First-principles data

Ba3LaAl8 in No. 160 by DFT-r2SCAN => real permittivity ε′ at 633 nm -6.2, optical dielectric constant (imaginary part, 633 nm) 19